[SevenNet-0 (machine-learned potential)] Ge1 Pt3 Si2 Ti3 [P-6]: formation energy = -0.93 eV per atom